Simulation summary

amorphous ternary oxide containing indium and zinc in a mole ratio of 1 to 2, O atom (bonded to 2 In and 2 Zn; 1.99 Å from the defect) at interstitial H (charge -1; as a hydroxyl; nearest metals Zn at 2.5 Å, Zn at 2.6 Å, Zn at 2.6 Å, In at 2.7 Å and In at 2.7 Å)
functional: r2SCAN meta-GGA
remark: not checked against measurements; a learned potential made the glass; it may ionize in a larger cell; metals trap two of the electrons, and in HSE06 such forms are almost never as stable as charge +1; includes a lasting rearrangement of the glass; without the cell's charged background, about 0.2 eV higher per unit of positive charge; with the core hole its sign may differ
initial-state O 1s binding-energy shift (relative to its element's mean in the defect-free film): 0.41 eV
initial-state O 1s binding-energy shift (relative to the same atom without the defect): 0.09 eV

monoclinic hafnium dioxide (No. 14), defect pair of a calcium atom occupying a hafnium lattice site and fluorine in an interstitial position (Ca<sub>Hf</sub>–F<sub>i</sub>), spin magnetic moments of 1 and 0 μB in charge states -2 and -3, respectively, metastable in charge state -3
functional: r2SCAN meta-GGA
remark: one charge is never the lowest (negative U); such barriers missed their lab check, and real ones can be far lower
classical capture barrier from the configuration-coordinate curves (electron capture at charge -2): 0.23 eV

SiO2 on the polar faces of 4H-SiC (model 4), C atom (bonded to 1 C at 1.64 Å and 3 Si at 1.90 to 1.92 Å; 3.2 Å from the defect's centre; 1.3 Å into the 4H-SiC from the interface at the Si face (0001) of 4H-SiC) at a regular C-C bond with added 2 H (charge +2; 0.1 Å into the 4H-SiC from the interface at the Si face (0001) of 4H-SiC) in a stack
functional: HSE06 ΔSCF
remark: atoms' shifts narrowly missed their lab check; one small model of the interface; a bond of the stack has broken; the named bond stays whole, and another breaks
core-level C 1s binding-energy shift (relative to the same atom without the defect): 0.81 eV

hydroxylated (111)-oriented slab of bixbyite In<sub>2</sub>O<sub>3</sub> with 3.4 bridged OH groups per nm², C atom (in C9H21O3Ti; bonded to 3 H and C; one of 6 alike) of the adsorbed product of the step O-H* + Ti(OiPr)4 → O-Ti(OiPr)3* + iPrOH, surface coverage 0.56 nm⁻²
functional: HSE06 ΔSCF on r2SCAN+rVV10 geometries
remark: not checked against measurements; the product may have lower forms
core-level C 1s binding-energy shift (relative to C bonded to 3 H and C in gaseous Ti(OiPr)4): -0.75 eV

monoclinic zirconium oxide, selenium atom occupying an oxygen lattice site (Se<sub>O</sub>), charge -1, spin 1/2, on the O site with 3 Zr at a mean 2.09 Å, about C1 symmetry, nucleus: O with 4 Zr at 2.14 to 2.22 Å, 2.16 Å from the atom with the most spin
functional: HSE06 hybrid DFT
isotropic ¹⁷O hyperfine coupling a: 1.85 MHz
axial ¹⁷O hyperfine coupling b (A∥ = a + 2b): -2.74 MHz
quadrupole coupling eQVzz/h of ¹⁷O: -0.92 MHz
field-gradient asymmetry η: 0.62
net spin on the atom (in its Voronoi cell): 0.036 electrons
net p spin on the atom (in its PAW sphere): 0.001 electrons

Nb substitutional at the In site of freestanding single-layer InSe
functional: HSE06 hybrid DFT
remark: a lower bound, as the guest's own compounds aren't counted; not checked against measurements
formation energy when neutral (In-rich, with Nb from bcc Nb): 1.50 eV
formation energy when neutral (Se-rich, with Nb from bcc Nb): 0.21 eV

amorphous In-Ga oxide (In:Ga = 1:2), O atom (bonded to 2 In and 1 Ga; 2.81 Å from the defect) at an O vacancy (charge 0; the missing O was bonded to 2 In and 2 Ga; nearest metals In at 1.8 Å, Ga at 2.1 Å, Ga at 2.1 Å, In at 2.6 Å and Ga at 3.3 Å)
functional: LAK on r2SCAN geometries
remark: such values missed their lab check; a learned potential made the glass
quadrupole coupling C_Q of ¹⁷O: 4.13 MHz

MoSi2 (I4/mmm), cleavage through a sheet of interstitial B in the (001) plane, C11b structure, 2.44 B per nm² or 1 per 4 primitive cells of the plane, neutral cell, cut between atomic planes 1.33 Å apart, with Si outermost on both sides
functional: r2SCAN meta-GGA
remark: not checked against measurements
change in the rigid work of separation per B atom (from the pure crystal's): -1.87 eV
peak traction (in rigid separation): 32.2 GPa
relative change in the peak traction (from the pure crystal's): -8.9 %

amorphous In-Ga-Zn oxide (In:Ga:Zn = 2:1:1), In atom (bonded to 5 O; 2.27 Å from the defect) at an O vacancy (charge +2; the missing O was bonded to 3 In and 1 Ga; nearest metals In at 2.2 Å, In at 2.3 Å, Ga at 2.4 Å, In at 2.5 Å and In at 3.3 Å)
functional: HSE06 on r2SCAN geometries
remark: such values missed their lab check, which had only other elements; a learned potential made the glass
quadrupole coupling C_Q of ¹¹⁵In: 366 MHz

hydroxylated wurtzite ZnO(0001), with 5.6 bridging OH per nm², surface O atom (bonded to H and Zn, and to Si of the adsorbate; donating an H bond to O; 0.6 Å above the adsorbate-free surface's top heavy atom) beside intact adsorbed trisilylamine, coverage 0.92 per nm²
functional: r2SCAN on r2SCAN+rVV10 geometries
remark: the slab has an unscreened polarization field; at best metastable, as a reacted form is lower; a bond of the surface opens
Bader charge of O (ground state): -1.46 e
Bader charge of O (with the core hole, counting its charge): -0.90 e

amorphous ternary oxide containing indium and zinc in a mole ratio of 2 to 1, O atom (bonded to 2 In and 2 Zn; 2.99 Å from the defect) at two interstitial H from a split H2 (charge 0; as one H on metal and a hydroxyl; the metals nearest to either H are Zn at 1.6 Å, Zn at 1.7 Å, In at 2.6 Å, Zn at 2.6 Å and In at 2.6 Å)
functional: LAK on r2SCAN geometries
remark: such values missed their lab check; a learned potential made the glass
quadrupole coupling C_Q of ¹⁷O: 1.71 MHz

amorphous In-Ga oxide (In:Ga = 1:5), Ga atom (with a share of the trapped electrons; neighbours O at 1.91, 1.92 and 1.95 Å; nearest metal In at 2.66 Å; 1.57 Å from the defect) at an O vacancy holding one H (charge -1; as H on metal; the missing O was bonded to 1 In and 2 Ga; nearest metals Ga at 1.6 Å, In at 1.7 Å, Ga at 2.2 Å, Ga at 3.3 Å and In at 3.4 Å)
functional: HSE06 ΔSCF on r2SCAN geometries
remark: not checked against measurements; a learned potential made the glass; metals trap two of the electrons, and in HSE06 such forms are almost never as stable as charge +1; includes a lasting rearrangement of the glass; without the cell's charged background, about 0.2 eV higher per unit of positive charge
core-level Ga 2p binding-energy shift (relative to its element's mean in the defect-free film): -0.47 eV